According to DFT (PBE), AgAl$_3$Co$_2$ in No. 8 (P = 3 GPa) has an a-axis lattice constant of 9.143 Å, a b of 2.810 Å, a unit cell dimension c of 6.514 Å, a density of 6.370 g cm⁻³, a mean nearest-neighbor separation of 2.449 Å and a minimum first-shell distance around Ag of 2.510 Å. According to rev-vdW-DF2, Pt3S2Se4 in C2/m (-1.6% uniaxial strain along [010]) has an a-axis lattice constant of 12.19 Å, a b of 3.649 Å, a unit cell dimension c of 8.191 Å, a density of 8.851 g cm⁻³, a mean nearest-neighbor separation of 2.460 Å and a minimum first-shell distance around S of 2.409 Å. According to DFT (PBE), Ge$_2$Lu$_2$O$_5$ in No. 164 (P = 2 GPa) has an a-axis lattice constant of 3.386 Å, a unit cell dimension c of 12.80 Å, a density of 7.514 g cm⁻³, a mean nearest-neighbor separation of 2.262 Å, a minimum first-shell distance around Ge of 2.386 Å and a distance from germanium to the furthest atom in its first coordination sphere of 2.411 Å. At the DFT (PBE) level, CrGa$_8$Sm$_2$ in No. 123 shows an a-axis lattice constant of 4.331 Å and a unit cell dimension c of 11.49 Å. At the DFT (PBE) level, ordered Ga$_{0.8}$Al$_{0.2}$P in No. 119 shows an a-axis lattice constant of 3.897 Å, a unit cell dimension c of 27.49 Å, a density of 3.666 g cm⁻³ and a mean nearest-neighbor separation of 2.383 Å. At the DFT (PBE) level, AuSbSn$_8$ in No. 21 (-1.5% (001) biaxial strain) shows an a-axis lattice constant of 6.568 Å, a b of 12.32 Å, a unit cell dimension c of 6.910 Å, a density of 7.533 g cm⁻³, a mean nearest-neighbor separation of 2.941 Å and a minimum first-shell distance around Au of 2.906 Å. At the DFT (PBE) level, BaCrSb$_2$ in No. 139 (uniaxial strain ε = -1.5% along [001]) shows an a-axis lattice constant of 4.435 Å, a unit cell dimension c of 24.69 Å, a density of 5.921 g cm⁻³, a mean nearest-neighbor separation of 3.045 Å, a minimum first-shell distance around Sb of 2.742 Å and a distance from antimony to the furthest atom in its first coordination sphere of 3.136 Å. At the DFT (PBEsol) level, NaLiTi2O4 in C2/m (-2% biaxial strain in the (001) plane) shows an a-axis lattice constant of 10.39 Å, a b of 2.862 Å, a unit cell dimension c of 5.122 Å, a density of 4.183 g cm⁻³, a mean nearest-neighbor separation of 2.055 Å and a minimum first-shell distance around O of 2.012 Å.